Calculated properties

According to a collision-limit estimate on PBE0-D3(BJ), the gas-phase reaction WF5Cl → WF5 + Cl (remark: not checked against measurements) has a log10 of the upper limit to the high-pressure-limit rate constant (s⁻¹) at 200 °C of -17.5, a log10 of the upper limit to the high-pressure-limit rate constant (s⁻¹) at 300 °C of -11.3 and a log10 of the upper limit to the high-pressure-limit rate constant (s⁻¹) at 400 °C of -7.0.

At the detailed balance with unit sticking on rev-vdW-DF2 level, adsorbed RuO2 on Al-terminated RuAl(100) (remark: this method missed its lab check on binding energies) shows a log10 of the desorption rate constant in s⁻¹ at 200 °C of -48.9, a log10 of the desorption rate constant in s⁻¹ at 300 °C of -37.4 and a log10 of the desorption rate constant in s⁻¹ at 400 °C of -29.3.

At the PBEsol ΔSCF on r2SCAN+rVV10 geometries level, an F atom (bonded to Al of the surface) of reacted MoF6 (split into F5MoO (with O from the slab, with no bond to the surface) and F (on Al)) on amorphous Al2O3 with a surface OH density of 7.2 nm⁻² (θ = 0.90 nm⁻²) (remark: its lab check passed, but had no case like this; one small patch, and a learned potential made the glass; the surface is metastable, as it has a lower form; includes a rearrangement of the slab; other products may be lower) shows a F 1s core-level binding energy (CLBE, from the surface's pre-adsorption vacuum level, aligned to one measured peak) of 689.62 eV.

According to r2SCAN-D4//ωB97X-D3(BJ), gas-phase negative ion formation via e⁻ + ZnH(CF3) → Zn(CF3)⁻ + H (remark: not checked against measurements) has a thermodynamic threshold energy at 0 K of 1.63 eV.

According to PBE0-D3(BJ), gaseous [In(NH2)]2 has a shortest In-N distance, centre to ligand of 2.322 Å, a maximum In-N distance between the central atom and its ligands of 2.325 Å, an intrinsic atomic orbital charge on the central In of 0.37 e, a net atomic charge of the central indium atom by Bader partitioning of 0.61 e and a d(M···M), M = central atom of 3.534 Å.

According to RPBE//rev-vdW-DF2, the surface reaction CCHCHCHCCH2CH2CHO* + O* ⟶ CCHCHCHCCH2CH2CO* + OH* on the Rh(111) slab has an activation energy relative to the separately adsorbed reactants of 0.90 eV.

At the CCSD(T)//ωB97X-D3(BJ) level, the gas-phase ion-pair formation e⁻ + SiMe(OH)2 → SiMe(OH)⁺ + OH⁻ + e⁻ (remark: not checked against measurements) shows a thermodynamic threshold energy at 0 K of 10.36 eV.

At the ωB97M-V//ωB97X-D3(BJ) level, the gas-phase dissociative ionization e⁻ + Sn(OMe) → Sn + OCH3⁺ (rearranged) + 2 e⁻ (remark: not checked against measurements; an atom's spin-orbit lowering may be too small) shows a thermodynamic threshold energy at 0 K of 10.26 eV.